{"compound": "MgHgS2", "space_group": "P-4m2", "system": "-2% biaxial strain in the (001) plane", "method": "PBEsol", "lattice constant a [Å]": 4.030, "lattice constant c [Å]": 5.827, "density [g/cm³]": 5.072, "mean distance to the nearest neighbour [Å]": 2.463, "shortest distance from S to its first shell of neighbours [Å]": 2.438, "longest distance from S to its first shell of neighbours [Å]": 2.536}
{"compound": "AlBN2", "space_group": "P3m1, #156", "system": "-0.75% uniaxial strain along [1-100]", "method": "PBEsol", "lattice constant a [Å]": 2.836, "lattice constant c [Å]": 4.668, "density [g/cm³]": 3.344, "mean distance to the nearest neighbour [Å]": 1.636, "shortest distance from N to its first shell of neighbours [Å]": 1.518, "longest distance from N to its first shell of neighbours [Å]": 1.889}